DFT results

Compound; Symmetry; System; Functional; Remark; Result
sulvanite copper niobium sulfide; -; Cu_i defect; DD-RSH-CAM; further charges may be stable; "charge-state transition level (+1/0) referenced to the VBM 2.55 eV; charge-state transition level (+1/0) under the CBM 0.68 eV"
Zn2MoO4(TeO3); P21, #4; O_i defect; DFT-HSE06; -; "charge-state transition level (+2/0) referenced to the VBM 1.17 eV; charge-state transition level (+2/0) under the CBM 3.63 eV; charge-state transition level (0/-2) referenced to the VBM 2.84 eV; charge-state transition level (0/-2) under the CBM 1.96 eV"
La3AlO6; Cmc21, #36; Mg_La defect, site 8b at 0.19 0.39 0.04; r2SCAN with HSE06 band edges; further charges may be stable; "charge-state transition level (+1/-1) referenced to the VBM 1.35 eV; charge-state transition level (+1/-1) under the CBM 4.45 eV"
AgIn(SO4)2; C2/m, #12; Sn_In defect; DFT-HSE06; -; "charge-state transition level (+1/-1) referenced to the VBM 2.49 eV; charge-state transition level (+1/-1) under the CBM 1.82 eV"
Ti2O(PO4)2; P-1, #2; Al_Ti defect, site 2i at 0.14 0.38 0.31; DFT-HSE06; further charges may be stable; "charge-state transition level (+1/0) referenced to the VBM 0.40 eV; charge-state transition level (+1/0) under the CBM 4.40 eV; charge-state transition level (0/-1) referenced to the VBM 1.09 eV; charge-state transition level (0/-1) under the CBM 3.71 eV"
SrZn2As2; P-3m1, #164; Li_Sr defect; DD-RSH-CAM; -; "charge-state transition level (0/-1) referenced to the VBM 0.01 eV; charge-state transition level (0/-1) under the CBM 1.31 eV"
alpha-quartz SiO2; P3221; C on Si's site next to F on O's site; DFT-r2SCAN; -; "charge-state transition level (+1/0) referenced to the VBM 4.15 eV; charge-state transition level (0/-1) referenced to the VBM 5.57 eV"
Bi2TeO6; P21/c, #14; H_i defect; r2SCAN with HSE06 band edges; further charges may be stable; "charge-state transition level (+1/-1) referenced to the VBM 3.16 eV; charge-state transition level (+1/-1) under the CBM 1.75 eV"